## PtK$_{2}$Se$_{2}$ (Cmc2$_{1}$, No. 36)
DFT-PBEsol results
ΔH$_{f}$: -0.88 eV atom⁻¹

## ordered Ba$_{0.5}$Sr$_{0.5}$PdGa (P-3m1, No. 164)
DFT-PBEsol results
ΔH$_{f}$: -0.61 eV atom⁻¹

## ordered MgPb$_{2}$Te$_{0.5}$S$_{0.5}$Se$_{2}$ (C2/m, No. 12)
mBEEF results
ΔH$_{f}$: -0.71 eV atom⁻¹

## Zn$_{2}$MgLa (Amm2, No. 38)
optPBE-vdW results
ΔH$_{f}$: -0.23 eV atom⁻¹

## Ir$_{2}$FeCr$_{5}$N$_{2}$ (I4/mmm, No. 139)
DFT-r2SCAN results
remark: doubtful
ΔH$_{f}$: -0.21 eV atom⁻¹

## CdScCsI$_{6}$ (P312, No. 149)
GAM results
remark: doubtful: it includes the strain energy of another functional's geometry
ΔH$_{f}$: -1.10 eV atom⁻¹

## Ta10NiPt (C2/m)
MACE-MPA-0 (machine-learned potential) results
ΔH$_{f}$: -0.12 eV atom⁻¹

## ordered In$_{0.75}$Ga$_{0.25}$N (P-4m2, No. 115)
PET-OMat-S (machine-learned potential) results
ΔH$_{f}$: -0.07 eV atom⁻¹

## AlTa$_{3}$C (Cmcm, No. 63)
DFT-HSE06 results
ΔH$_{f}$: -0.58 eV atom⁻¹

## ordered Ti$_{0.5}$Zr$_{0.5}$TaSi (I4mm, No. 107)
N12 results
ΔH$_{f}$: -0.78 eV atom⁻¹

## Ga$_{2}$Ba (I4$_{1}$/amd, No. 141)
SCAN results
remark: doubtful: it includes the strain energy of another functional's geometry
ΔH$_{f}$: -0.47 eV atom⁻¹

## Ga$_{5}$IrY (P4/mmm, No. 123)
vdW-DF-C09 results
ΔH$_{f}$: -0.56 eV atom⁻¹

## CaFr$_{2}$H$_{4}$ (I4/mmm, No. 139)
DFT-HSE06 results
remark: doubtful: it includes the strain energy of another functional's geometry
ΔH$_{f}$: -0.33 eV atom⁻¹

## CuBaTe$_{2}$ (I-4m2, No. 119)
SevenNet-l3i5 (machine-learned potential) results
ΔH$_{f}$: -0.90 eV atom⁻¹

## Ba$_{3}$NF$_{3}$ (Pm-3m, No. 221)
DFT-r2SCAN results
ΔH$_{f}$: -2.82 eV atom⁻¹

## AlPtTiLi (F-43m, No. 216)
DFT-r2SCAN results
ΔH$_{f}$: -0.94 eV atom⁻¹

## PdPtHf$_{2}$ (Cmmm, No. 65)
SCAN results
remark: doubtful: it includes the strain energy of another functional's geometry
ΔH$_{f}$: -0.97 eV atom⁻¹

## GeSi2 (C2/m)
PET-OMat-S (machine-learned potential) results
ΔH$_{f}$: 0.01 eV atom⁻¹

## Ga$_{3}$YN$_{4}$ (I-42m, No. 121)
RPA@r²SCAN results
ΔH$_{f}$: -0.75 eV atom⁻¹

## ordered In$_{0.5}$Ga$_{0.5}$As$_{0.25}$Sb$_{0.5}$P$_{0.25}$ (Pm, No. 6)
DFT (LDA) results
remark: doubtful: it includes the strain energy of another functional's geometry
ΔH$_{f}$: -0.12 eV atom⁻¹

## ordered Sc$_{0.25}$In$_{0.25}$Al$_{0.5}$N (P-4m2, No. 115)
DFT-PBEsol results
ΔH$_{f}$: -1.11 eV atom⁻¹

## MgPb$_{3}$Se$_{4}$ (R-3m, No. 166)
DFT-PBEsol results
ΔH$_{f}$: -0.69 eV atom⁻¹

## Ge$_{2}$N$_{2}$O (Cmc2$_{1}$, No. 36)
DFT-HSE06 results
ΔH$_{f}$: -0.59 eV atom⁻¹

## Zn$_{2}$SrAs$_{2}$ (I4/mmm, No. 139)
DFT-HSE06 results
ΔH$_{f}$: -0.72 eV atom⁻¹

## Ba3SnO4 (I4/mmm)
optB88-vdW results
ΔH$_{f}$: -2.38 eV atom⁻¹

## Al$_{2}$Ga$_{2}$B$_{3}$Sb$_{7}$ (I-4m2, No. 119)
DFT-r2SCAN results
ΔH$_{f}$: 0.15 eV atom⁻¹

## ordered ZnZr$_{0.5}$Ti$_{0.5}$O$_{3}$ (R3, No. 146)
WC results
remark: doubtful: it includes the strain energy of another functional's geometry
ΔH$_{f}$: -2.51 eV atom⁻¹

## BaCu2As2 (P4/nmm)
DFT-r2SCAN results
ΔH$_{f}$: -0.61 eV atom⁻¹

## PtTa (Cmcm, No. 63)
rMS-RPBEl results
ΔH$_{f}$: -0.61 eV atom⁻¹

## BiAsSeTe2 (R-3m)
DFT-HSE06 results
remark: doubtful: it includes the strain energy of another functional's geometry
ΔH$_{f}$: -0.14 eV atom⁻¹

## Al$_{4}$CuPtRh$_{2}$ (C222, No. 21)
rVV10 results
ΔH$_{f}$: -0.81 eV atom⁻¹

## Li$_{3}$Nb$_{4}$ (P6/mmm, No. 191)
MS-PBEl results
ΔH$_{f}$: 0.44 eV atom⁻¹